First-principles data

We ran r²SCAN on Cu$_2$MgGaS$_4$ [No. 121] and found that its ΔH$_f$ is -0.81 eV per atom.
When Hf5Cu3 [P4/mmm] is calculated with r²SCAN, the λ$_{dip}$ (reflectance) is 620 nm and the reflectance at the dip minimum is 46 %.